First-principles data

[Sb(H$_2$SiO$_4$)(OH)$_2$(H$_2$O)]⁻ dissolved in water, seesaw, singlet, ligand bound by 1 O, protonated at O ×2; ligand, in any protonation state: silicate by ωB97M-V/SMD//B3LYP-D4 with no outer waters => Sb-O(ligand) bond order (Wiberg) 0.67, lowest Sb–OH Wiberg bond index 0.65, maximum Sb–OH Wiberg bond index 0.68, Sb–O(H2O) WBI 0.14